With r²SCAN, we obtain for Al3 Rh1 Sc2 (R-3m, #166) a volume-normalized absorption cross section of a small nanosphere in water (400–700 nm) of 22 μm²/μm³ and a volume-normalized absorption cross section of a small nanosphere in water (700–1350 nm) of 5.2 μm²/μm³.

With r2SCAN+rVV10, we obtain for Ba3Ag2 (I4/mmm) a volume-normalized absorption cross section of a small nanosphere in water (400–700 nm) of 27 μm²/μm³ and a volume-normalized absorption cross section of a small nanosphere in water (700–1350 nm) of 12 μm²/μm³.

With r²SCAN, we obtain for Au1 Ga7 La2 (P-4m2, #115) a volume-normalized absorption cross section of a small nanosphere in water (400–700 nm) of 12 μm²/μm³ and a volume-normalized absorption cross section of a small nanosphere in water (700–1350 nm) of 3.7 μm²/μm³.

Calculations on Cu1 Hf1 Mg1 Ni1 (F-43m, #216) with r²SCAN yield a volume-normalized absorption cross section of a small nanosphere in water (400–700 nm) of 19 μm²/μm³ and a volume-normalized absorption cross section of a small nanosphere in water (700–1350 nm) of 8.3 μm²/μm³.

Calculations on Cu1 P2 Sr1 (Fmm2, #42) with r²SCAN yield a volume-normalized absorption cross section of a small nanosphere in water (400–700 nm) of 13 μm²/μm³ and a volume-normalized absorption cross section of a small nanosphere in water (700–1350 nm) of 9.2 μm²/μm³.

Calculations on Al1 Ca1 Mg6 (Amm2, #38) with r²SCAN yield a volume-normalized absorption cross section of a small nanosphere in water (400–700 nm) of 10 μm²/μm³ and a volume-normalized absorption cross section of a small nanosphere in water (700–1350 nm) of 2.6 μm²/μm³.

With r²SCAN, we obtain for Pd2CuIn3 (P4/mmm) a volume-normalized absorption cross section of a small nanosphere in water (400–700 nm) of 22 μm²/μm³ and a volume-normalized absorption cross section of a small nanosphere in water (700–1350 nm) of 3.9 μm²/μm³.

Calculations on Ca1 Ge1 Rh3 Sn1 (P-6m2, #187) with r²SCAN yield a volume-normalized absorption cross section of a small nanosphere in water (400–700 nm) of 24 μm²/μm³ and a volume-normalized absorption cross section of a small nanosphere in water (700–1350 nm) of 3.7 μm²/μm³.

With r²SCAN, we obtain for Cu5 Sr1 (F-43m, #216) a volume-normalized absorption cross section of a small nanosphere in water (400–700 nm) of 23 μm²/μm³ and a volume-normalized absorption cross section of a small nanosphere in water (700–1350 nm) of 4.7 μm²/μm³.

With r²SCAN, we obtain for Fe4 Y1 Zr1 (F-43m, #216) a volume-normalized absorption cross section of a small nanosphere in water (400–700 nm) of 14 μm²/μm³ and a volume-normalized absorption cross section of a small nanosphere in water (700–1350 nm) of 3.7 μm²/μm³.

Calculations on Ni3 Zn1 (C2/m, #12) with r²SCAN yield a volume-normalized absorption cross section of a small nanosphere in water (400–700 nm) of 19 μm²/μm³ and a volume-normalized absorption cross section of a small nanosphere in water (700–1350 nm) of 4.2 μm²/μm³.

Calculations on Ho2 Sb5 (P2_1/m, #11) with r2SCAN+rVV10 yield a volume-normalized absorption cross section of a small nanosphere in water (400–700 nm) of 12 μm²/μm³ and a volume-normalized absorption cross section of a small nanosphere in water (700–1350 nm) of 4.0 μm²/μm³.

Calculations on TbPtSn (Pnma) with r²SCAN yield a volume-normalized absorption cross section of a small nanosphere in water (400–700 nm) of 16 μm²/μm³ and a volume-normalized absorption cross section of a small nanosphere in water (700–1350 nm) of 7.6 μm²/μm³.

With r²SCAN, we obtain for Al3 Ca1 Ni1 (I4mm, #107) a volume-normalized absorption cross section of a small nanosphere in water (400–700 nm) of 19 μm²/μm³ and a volume-normalized absorption cross section of a small nanosphere in water (700–1350 nm) of 4.8 μm²/μm³.

Calculations on CuNb4Se8 (C2/m) with r2SCAN+rVV10 yield a volume-normalized absorption cross section of a small nanosphere in water (400–700 nm) of 7.2 μm²/μm³ and a volume-normalized absorption cross section of a small nanosphere in water (700–1350 nm) of 4.1 μm²/μm³.

Calculations on Ga3 Ir4 Y2 Zn1 (P-4m2, #115) with r²SCAN yield a volume-normalized absorption cross section of a small nanosphere in water (400–700 nm) of 13 μm²/μm³ and a volume-normalized absorption cross section of a small nanosphere in water (700–1350 nm) of 4.8 μm²/μm³.

Calculations on As1 Co1 Ta4 (P4/mcc, #124) with r²SCAN yield a volume-normalized absorption cross section of a small nanosphere in water (400–700 nm) of 9.4 μm²/μm³ and a volume-normalized absorption cross section of a small nanosphere in water (700–1350 nm) of 3.5 μm²/μm³.

With r²SCAN, we obtain for Ag1 Al2 Ca1 Cu2 (Cmmm, #65) a volume-normalized absorption cross section of a small nanosphere in water (400–700 nm) of 24 μm²/μm³ and a volume-normalized absorption cross section of a small nanosphere in water (700–1350 nm) of 4.8 μm²/μm³.

With r²SCAN, we obtain for Bi1 Cu1 Mg14 (P-6m2, #187) a volume-normalized absorption cross section of a small nanosphere in water (400–700 nm) of 7.1 μm²/μm³ and a volume-normalized absorption cross section of a small nanosphere in water (700–1350 nm) of 1.8 μm²/μm³.

Calculations on SrPdBi (P-6m2) with r2SCAN+rVV10 yield a volume-normalized absorption cross section of a small nanosphere in water (400–700 nm) of 14 μm²/μm³ and a volume-normalized absorption cross section of a small nanosphere in water (700–1350 nm) of 20 μm²/μm³.

With r²SCAN, we obtain for Pr1 Tl1 (Pm-3m, #221) a volume-normalized absorption cross section of a small nanosphere in water (400–700 nm) of 17 μm²/μm³ and a volume-normalized absorption cross section of a small nanosphere in water (700–1350 nm) of 3.7 μm²/μm³.

With r²SCAN, we obtain for Au2 Ca1 La3 (Pmc2_1, #26) a volume-normalized absorption cross section of a small nanosphere in water (400–700 nm) of 26 μm²/μm³ and a volume-normalized absorption cross section of a small nanosphere in water (700–1350 nm) of 5.1 μm²/μm³.

With r²SCAN, we obtain for Al2 Mn1 W1 (P4mm, #99) a volume-normalized absorption cross section of a small nanosphere in water (400–700 nm) of 6.0 μm²/μm³ and a volume-normalized absorption cross section of a small nanosphere in water (700–1350 nm) of 1.3 μm²/μm³.

With r²SCAN, we obtain for Pd7 Te1 (Fm-3m, #225) a volume-normalized absorption cross section of a small nanosphere in water (400–700 nm) of 16 μm²/μm³ and a volume-normalized absorption cross section of a small nanosphere in water (700–1350 nm) of 3.3 μm²/μm³.

With r²SCAN, we obtain for YCo3Al2 (P6/mmm) a volume-normalized absorption cross section of a small nanosphere in water (400–700 nm) of 21 μm²/μm³ and a volume-normalized absorption cross section of a small nanosphere in water (700–1350 nm) of 6.1 μm²/μm³.

Calculations on YMg8Cu4 (I4/mmm) with r²SCAN yield a volume-normalized absorption cross section of a small nanosphere in water (400–700 nm) of 19 μm²/μm³ and a volume-normalized absorption cross section of a small nanosphere in water (700–1350 nm) of 3.5 μm²/μm³.

Calculations on Pd1 Pt1 Zn1 (Cm, #8) with r²SCAN yield a volume-normalized absorption cross section of a small nanosphere in water (400–700 nm) of 19 μm²/μm³ and a volume-normalized absorption cross section of a small nanosphere in water (700–1350 nm) of 4.3 μm²/μm³.

With r²SCAN, we obtain for Ca2AgGa6Sn (P-4m2) a volume-normalized absorption cross section of a small nanosphere in water (400–700 nm) of 11 μm²/μm³ and a volume-normalized absorption cross section of a small nanosphere in water (700–1350 nm) of 4.8 μm²/μm³.

Calculations on Ge2 In6 Pt1 (P-62m, #189) with r²SCAN yield a volume-normalized absorption cross section of a small nanosphere in water (400–700 nm) of 8.4 μm²/μm³ and a volume-normalized absorption cross section of a small nanosphere in water (700–1350 nm) of 2.0 μm²/μm³.

With r²SCAN, we obtain for LaCuSbO (P4/nmm) a volume-normalized absorption cross section of a small nanosphere in water (400–700 nm) of 5.1 μm²/μm³ and a volume-normalized absorption cross section of a small nanosphere in water (700–1350 nm) of 18 μm²/μm³.

Calculations on Sc3CO2 (Immm) with r²SCAN yield a volume-normalized absorption cross section of a small nanosphere in water (400–700 nm) of 12 μm²/μm³ and a volume-normalized absorption cross section of a small nanosphere in water (700–1350 nm) of 32 μm²/μm³.

With r2SCAN+rVV10, we obtain for La6 P1 S2 Se3 (C2/m, #12) a volume-normalized absorption cross section of a small nanosphere in water (400–700 nm) of 21 μm²/μm³ and a volume-normalized absorption cross section of a small nanosphere in water (700–1350 nm) of 25 μm²/μm³.